Formula, Symmetry, Functional, Result
Sr2BiFeO5, Cmc21, r2SCAN+U, size of the spin moment per iron atom with spin-orbit interaction included 3.67 Bohr magnetons
CuMnSrTe3, "P2_1/m, monoclinic", r2SCAN+rVV10, size of the spin moment per manganese atom with spin-orbit interaction included 4.22 Bohr magnetons; total spin magnetic moment with spin-orbit coupling 4.20 μB per formula unit
K3O6PuSr2, "C2/m, monoclinic", DFT-r2SCAN, size of the spin moment per plutonium atom with spin-orbit interaction included 2.59 Bohr magnetons
ZrNiRhIr, Pmmm, DFT-r2SCAN, size of the spin moment per nickel atom with spin-orbit interaction included 0.34 Bohr magnetons; size of the spin moment per rhodium atom with spin-orbit interaction included 0.18 Bohr magnetons; total spin magnetic moment with spin-orbit coupling 0.51 μB per formula unit